Task: estimate the r²SCAN result for Ca2MgZn4Si3 (P-4m2).
Answer: ε″ (interband, 3 eV) 21 and ε″ (interband, 5 eV) 6.6

Task: estimate the r2SCAN+rVV10 result for RbIBr3 (Pmmn).
Answer: ε″ (interband, 0.5 eV) 0.00, ε″ (interband, 0.75 eV) 0.00, ε″ (interband, 1 eV) 0.11, ε″ (interband, 1.25 eV) 0.23, ε″ (interband, 1.5 eV) 0.33 and ε″ (interband, 2 eV) 0.96

Task: estimate the r²SCAN result for Ti2BiS (R-3m).
Answer: ε″ (interband, 0.5 eV) 45, ε″ (interband, 0.75 eV) 40, ε″ (interband, 1 eV) 44, ε″ (interband, 1.25 eV) 38, ε″ (interband, 1.5 eV) 28 and ε″ (interband, 2 eV) 18

Q: What does r²SCAN give for Pt6SnSb (P4/mmm)?
A: The ε″ (interband, 0.5 eV) is 29, the ε″ (interband, 0.75 eV) is 18, the ε″ (interband, 1 eV) is 16, the ε″ (interband, 1.25 eV) is 14, the ε″ (interband, 1.5 eV) is 10 and the ε″ (interband, 2 eV) is 32.

Q: What does r²SCAN give for Sr2Al7 (P-3m1)?
A: The ε″ (interband, 0.5 eV) is 80, the ε″ (interband, 0.75 eV) is 60, the ε″ (interband, 1 eV) is 48, the ε″ (interband, 1.25 eV) is 41, the ε″ (interband, 1.5 eV) is 37 and the ε″ (interband, 2 eV) is 30.

Q: What does r2SCAN+rVV10 give for La3ZnO (Cmcm)?
A: The ε″ (interband, 0.5 eV) is 65, the ε″ (interband, 0.75 eV) is 47, the ε″ (interband, 1 eV) is 46, the ε″ (interband, 1.25 eV) is 37, the ε″ (interband, 1.5 eV) is 29 and the ε″ (interband, 2 eV) is 16.

Q: What does r²SCAN give for Hf3Cu4Sn2 (P-62m)?
A: The ε″ (interband, 3 eV) is 14 and the ε″ (interband, 5 eV) is 10.

Q: What does r²SCAN give for Ca5Ag6In (Immm)?
A: The ε″ (interband, 0.5 eV) is 106, the ε″ (interband, 0.75 eV) is 61, the ε″ (interband, 1 eV) is 32, the ε″ (interband, 1.25 eV) is 20, the ε″ (interband, 1.5 eV) is 15 and the ε″ (interband, 2 eV) is 8.4.

Q: What does r2SCAN+rVV10 give for IrTeSe (P3m1)?
A: The ε″ (interband, 0.5 eV) is 32, the ε″ (interband, 0.75 eV) is 30, the ε″ (interband, 1 eV) is 38, the ε″ (interband, 1.25 eV) is 22, the ε″ (interband, 1.5 eV) is 11 and the ε″ (interband, 2 eV) is 8.1.

Task: estimate the r²SCAN result for La3RhAu (Cmcm).
Answer: ε″ (interband, 0.5 eV) 81, ε″ (interband, 0.75 eV) 58, ε″ (interband, 1 eV) 37, ε″ (interband, 1.25 eV) 30, ε″ (interband, 1.5 eV) 24 and ε″ (interband, 2 eV) 12

Q: What does r²SCAN give for Ca4PdN (C2/c)?
A: The ε″ (interband, 3 eV) is 4.5 and the ε″ (interband, 5 eV) is 3.3.

Q: What does r2SCAN+rVV10 give for LaBiS (P4/nmm)?
A: The ε″ (interband, 0.5 eV) is 14, the ε″ (interband, 0.75 eV) is 12, the ε″ (interband, 1 eV) is 5.1, the ε″ (interband, 1.25 eV) is 3.7, the ε″ (interband, 1.5 eV) is 3.3 and the ε″ (interband, 2 eV) is 5.6.

Task: estimate the r²SCAN result for PdPtAu (P3m1).
Answer: ε″ (interband, 0.5 eV) 96, ε″ (interband, 0.75 eV) 57, ε″ (interband, 1 eV) 43, ε″ (interband, 1.25 eV) 34, ε″ (interband, 1.5 eV) 26 and ε″ (interband, 2 eV) 18

Q: What does r²SCAN give for Ba4Pt3Ag (Pmm2)?
A: The ε″ (interband, 0.5 eV) is 12, the ε″ (interband, 0.75 eV) is 5.9, the ε″ (interband, 1 eV) is 7.7, the ε″ (interband, 1.25 eV) is 12, the ε″ (interband, 1.5 eV) is 17 and the ε″ (interband, 2 eV) is 11.

Q: What does r²SCAN give for La3Cu7Si4 (C2/m)?
A: The ε″ (interband, 0.5 eV) is 56, the ε″ (interband, 0.75 eV) is 36, the ε″ (interband, 1 eV) is 26, the ε″ (interband, 1.25 eV) is 28, the ε″ (interband, 1.5 eV) is 26 and the ε″ (interband, 2 eV) is 18.

Task: estimate the r²SCAN result for Zr3NiRh2Zn3 (P-62m).
Answer: ε″ (interband, 0.5 eV) 119, ε″ (interband, 0.75 eV) 64, ε″ (interband, 1 eV) 39, ε″ (interband, 1.25 eV) 23, ε″ (interband, 1.5 eV) 23 and ε″ (interband, 2 eV) 25

Task: estimate the r²SCAN result for ScPd2Ag (P4/mmm).
Answer: ε″ (interband, 0.5 eV) 3.6, ε″ (interband, 0.75 eV) 18, ε″ (interband, 1 eV) 28, ε″ (interband, 1.25 eV) 37, ε″ (interband, 1.5 eV) 37 and ε″ (interband, 2 eV) 32

Q: What does r²SCAN give for TiTaPd2 (P4/mmm)?
A: The ε″ (interband, 0.5 eV) is 65, the ε″ (interband, 0.75 eV) is 45, the ε″ (interband, 1 eV) is 40, the ε″ (interband, 1.25 eV) is 34, the ε″ (interband, 1.5 eV) is 29 and the ε″ (interband, 2 eV) is 16.

Task: estimate the r²SCAN result for Y3Ta2N6 (I4/mmm).
Answer: ε″ (interband, 0.5 eV) 1.9, ε″ (interband, 0.75 eV) 2.2, ε″ (interband, 1 eV) 2.7, ε″ (interband, 1.25 eV) 2.5, ε″ (interband, 1.5 eV) 2.6 and ε″ (interband, 2 eV) 1.6

Task: estimate the r²SCAN result for Y2Rh6BC (Fm-3m).
Answer: ε″ (interband, 3 eV) 15 and ε″ (interband, 5 eV) 14

Task: estimate the r²SCAN result for Rh3Ga2Al2 (R-3m).
Answer: ε″ (interband, 3 eV) 7.1 and ε″ (interband, 5 eV) 7.4

Q: What does r²SCAN give for ScIrZn2 (Pmmn)?
A: The ε″ (interband, 0.5 eV) is 43, the ε″ (interband, 0.75 eV) is 37, the ε″ (interband, 1 eV) is 24, the ε″ (interband, 1.25 eV) is 10, the ε″ (interband, 1.5 eV) is 8.2 and the ε″ (interband, 2 eV) is 19.

Task: estimate the r²SCAN result for Mg2Pd3As2 (C2/m).
Answer: ε″ (interband, 3 eV) 11 and ε″ (interband, 5 eV) 6.7

Task: estimate the r²SCAN result for Ti4Ir2Zn3 (C2/m).
Answer: ε″ (interband, 3 eV) 16 and ε″ (interband, 5 eV) 13

Task: estimate the r²SCAN result for MnCo (Pm-3m).
Answer: ε″ (interband, 0.5 eV) 31, ε″ (interband, 0.75 eV) 31, ε″ (interband, 1 eV) 21, ε″ (interband, 1.25 eV) 15, ε″ (interband, 1.5 eV) 12 and ε″ (interband, 2 eV) 14

Q: What does r²SCAN give for BaIrCu2 (R-3m)?
A: The ε″ (interband, 0.5 eV) is 16, the ε″ (interband, 0.75 eV) is 31, the ε″ (interband, 1 eV) is 25, the ε″ (interband, 1.25 eV) is 19, the ε″ (interband, 1.5 eV) is 18 and the ε″ (interband, 2 eV) is 17.

Q: What does r²SCAN give for Lu2Sc3S6 (C2/m)?
A: The ε″ (interband, 0.5 eV) is 4.4, the ε″ (interband, 0.75 eV) is 19, the ε″ (interband, 1 eV) is 9.2, the ε″ (interband, 1.25 eV) is 4.5, the ε″ (interband, 1.5 eV) is 2.4 and the ε″ (interband, 2 eV) is 1.8.

Q: What does r²SCAN give for Sc2CoAuC (P4/mmm)?
A: The ε″ (interband, 0.5 eV) is 58, the ε″ (interband, 0.75 eV) is 38, the ε″ (interband, 1 eV) is 25, the ε″ (interband, 1.25 eV) is 18, the ε″ (interband, 1.5 eV) is 13 and the ε″ (interband, 2 eV) is 12.

Q: What does r²SCAN give for TiPt8 (I4/mmm)?
A: The ε″ (interband, 0.5 eV) is 96, the ε″ (interband, 0.75 eV) is 62, the ε″ (interband, 1 eV) is 53, the ε″ (interband, 1.25 eV) is 40, the ε″ (interband, 1.5 eV) is 40 and the ε″ (interband, 2 eV) is 30.

Task: estimate the r²SCAN result for MoCr2Rh5 (I4/mmm).
Answer: ε″ (interband, 0.5 eV) 114, ε″ (interband, 0.75 eV) 88, ε″ (interband, 1 eV) 78, ε″ (interband, 1.25 eV) 61, ε″ (interband, 1.5 eV) 47 and ε″ (interband, 2 eV) 34

Task: estimate the r²SCAN result for Pt4Cu3Sb (I4/mmm).
Answer: ε″ (interband, 3 eV) 13 and ε″ (interband, 5 eV) 6.5

Q: What does r²SCAN give for TiWRh6 (P4/mmm)?
A: The ε″ (interband, 3 eV) is 32 and the ε″ (interband, 5 eV) is 7.8.